First-principles data

rMS-RPBEl run on CuZn₂Ge (P6₃/mmc, hexagonal), on the lattice of IrZn2Ge finished: density of states N(E) averaged over approximately E_F ± 0.2 eV = 0.313 states/eV per atom
TASK run on alpha-silver gallate, +1.6% uniaxial strain along [0001] finished: electron effective mass = 0.37 m0
PBEsol+DMFT run on TiCoIrAl (P4₂22, tetragonal), on the lattice of TiCoNiAl finished: largest paramagnetic-state d-shell local moment at long times = 0.464 μB, maximum equal-time d-shell moment = 1.570 μB, quasiparticle mass enhancement 1/Z = 1.624
CAM-B3LYP run on C₂H₆Zn (P2₁/c, monoclinic), on the lattice of C2H6Cd finished: calculated minimum direct band gap = 8.515 eV
r²SCAN+rVV10 run on C₂H₇N₃Se₂ (P1̄, triclinic) (remark: doubtful) finished: m_h* (harmonic average over directions) = 2.691 m0
DFT (PBEsol) run on SrGaSiH (P3m1, trigonal), +1.2% biaxial strain in the (10-10) plane finished: calculated E_g = 0.3 eV
PET-OMAD-S+D3(BJ) (machine-learned potential) run on Mg₂HfZrN₄ (P2/m, monoclinic), +1% biaxial strain in the (001) plane finished: average volume per atom = 11 Å3/atom
HSE06 hybrid DFT run on Nb₂Sn₃Ge (Fdd2, orthorhombic), +2.4% uniaxial strain along [001], other dimensions held finished: density of states N(E) averaged over approximately E_F ± 0.4 eV = 0.425 states/eV per atom
r2SCAN meta-GGA run on Ag₃Zn₂F₇ (I4/mmm, tetragonal), at 16 GPa finished: median optical excitation energy = 11.35 eV
rev-vdW-DF2 run on Re₂SSeTe₂ (P3m1, trigonal) finished: density of states N(E) averaged over approximately E_F ± 0.2 eV = 0.917 states/eV per atom
r²SCAN+rVV10 run on Ta2V2CrRh (P-1) finished: formation energy = -0.1 eV per atom
DFT-LDA run on HfW2O8 (P-3m1) finished: electron effective mass = 0.81 m0
MS-PBEl run on Y2Au3Si (Pmm2) finished: density of states N(E) averaged over approximately E_F ± 0.2 eV = 0.416 states/eV per atom
HSE06+D3 run on C6H8B2Te4 (P-1), at 1 GPa finished: average volume per atom = 16 Å3/atom
DFT-LDA run on ZrNbGe (P4/nmm, tetragonal) (remark: doubtful: it includes the strain energy of another functional's geometry) finished: formation energy = -0.7 eV per atom
rigid-ion Morse (force field) run on magnesium orthostannate (C2/m, monoclinic) finished: average volume per atom = 12 Å3/atom